crystal  system  functional  remark  result
amorphous In-Ga-Zn oxide (In:Ga:Zn = 5:1:6)  O atom (of those within 4 Å) whose 1s level changes most at interstitial H (charge -1)  LAK on r2SCAN geometries  such values missed their lab check; a learned potential made the glass; some sites include a lasting rearrangement of the glass; most sites probably have a lower form  site-averaged magnitude of C_Q for ¹⁷O (28 sites) 3.00 MHz; unsigned ¹⁷O QCC (C_Q), min. over 28 sites 1.14 MHz; largest absolute ¹⁷O quadrupole coupling constant C_Q among 28 sites 5.09 MHz; standard deviation (1σ) of the magnitude of the ¹⁷O quadrupolar coupling constant C_Q over 28 sites 1.08 MHz; average magnitude of C_Q = e²qQ/h for ¹⁷O over the 5 sites with a bonding environment of 1 In and 3 Zn 2.42 MHz
amorphous Ga-Zn oxide (Ga:Zn = 5:1)  hydroxyl's O at interstitial H (charge -1; with two electrons trapped on metals)  LAK on r2SCAN geometries  such values missed their lab check; a learned potential made the glass; some sites may ionize in a larger cell; some sites aren't minima in HSE06; most sites include a lasting rearrangement of the glass  average magnitude of C_Q = e²qQ/h for ¹⁷O over the 7 sites with a bonding environment of 1 Ga and 1 Zn 7.12 MHz
amorphous InGaZnO_x (In/Ga/Zn molar ratio 1/3/6)  O atom (of those within 4 Å) whose 1s level changes most at an O vacancy holding one H (charge +1)  LAK on r2SCAN geometries  such values missed their lab check; a learned potential made the glass; some sites include a lasting rearrangement of the glass  average magnitude of C_Q = e²qQ/h for ¹⁷O over the 8 sites with a bonding environment of 1 Ga and 3 Zn 3.05 MHz; average absolute quadrupolar coupling constant C_Q of O-17, 3 sites bonded to 1 In, 1 Ga and 2 Zn 2.34 MHz
amorphous InGaZnO4 cooled from the melt at 3 K/ps  O atom (of those within 4 Å) whose 1s level changes most at an O vacancy holding one H (charge +1)  LAK on r2SCAN geometries  such values missed their lab check; a learned potential made the glass; some sites include a lasting rearrangement of the glass  site-averaged magnitude of C_Q for ¹⁷O (24 sites) 3.47 MHz; unsigned ¹⁷O QCC (C_Q), min. over 24 sites 1.74 MHz; largest absolute ¹⁷O quadrupole coupling constant C_Q among 24 sites 5.87 MHz; standard deviation (1σ) of the magnitude of the ¹⁷O quadrupolar coupling constant C_Q over 24 sites 1.09 MHz; average magnitude of C_Q = e²qQ/h for ¹⁷O over the 4 sites with a bonding environment of 1 In and 2 Ga 4.50 MHz
amorphous In-Ga-Zn oxide (In:Ga:Zn = 2:1:3)  hydroxyl's O at interstitial H (charge -1; with two electrons trapped on metals)  HSE06 on r2SCAN geometries  such values missed their lab check; a learned potential made the glass; most sites may ionize in a larger cell; some sites aren't minima in HSE06; most sites include a lasting rearrangement of the glass; most sites are probably less stable than at charge +1  site-averaged magnitude of C_Q for ¹⁷O (29 sites) 5.01 MHz; unsigned ¹⁷O QCC (C_Q), min. over 29 sites 1.45 MHz; largest absolute ¹⁷O quadrupole coupling constant C_Q among 29 sites 7.58 MHz; standard deviation (1σ) of the magnitude of the ¹⁷O quadrupolar coupling constant C_Q over 29 sites 1.44 MHz; average magnitude of C_Q = e²qQ/h for ¹⁷O over the 5 sites with a bonding environment of 2 In and 1 Zn 4.21 MHz; average magnitude of C_Q = e²qQ/h for ¹⁷O over the 6 sites with a bonding environment of 1 In and 2 Zn 5.57 MHz
amorphous InGaZnO_x (In/Ga/Zn molar ratio 2/3/1)  hydroxyl's O at interstitial H (charge -1; with two electrons trapped on metals)  HSE06 on r2SCAN geometries  such values missed their lab check; a learned potential made the glass; some sites may ionize in a larger cell; some sites aren't minima in HSE06; some sites include a lasting rearrangement of the glass; most sites are probably less stable than at charge +1  average magnitude of C_Q = e²qQ/h for ¹⁷O over the 4 sites with a bonding environment of 2 In and 1 Zn 4.67 MHz; site-averaged ¹⁷O quadrupolar coupling magnitude abs(C_Q) over 3 sites bonded to 3 In 5.25 MHz; average magnitude of C_Q = e²qQ/h for ¹⁷O over the 7 sites with a bonding environment of 1 In and 1 Ga 6.18 MHz; average magnitude of C_Q = e²qQ/h for ¹⁷O over the 3 sites with a bonding environment of 1 In and 1 Zn 5.66 MHz
amorphous In-Zn oxide (In:Zn = 1:3)  O atom (of those within 4 Å) whose 1s level changes most at an O vacancy holding one H (charge -1; with two electrons trapped on metals)  LAK on r2SCAN geometries  such values missed their lab check; a learned potential made the glass; most sites may ionize in a larger cell; some sites aren't minima in HSE06; some sites include a lasting rearrangement of the glass; most sites are probably less stable than at charge +1  site-averaged magnitude of C_Q for ¹⁷O (27 sites) 3.25 MHz; unsigned ¹⁷O QCC (C_Q), min. over 27 sites 1.19 MHz; largest absolute ¹⁷O quadrupole coupling constant C_Q among 27 sites 5.60 MHz; standard deviation (1σ) of the magnitude of the ¹⁷O quadrupolar coupling constant C_Q over 27 sites 1.24 MHz; average magnitude of C_Q = e²qQ/h for ¹⁷O over the 3 sites with a bonding environment of 2 In and 2 Zn 1.81 MHz; average magnitude of C_Q = e²qQ/h for ¹⁷O over the 6 sites with a bonding environment of 1 In and 2 Zn 4.70 MHz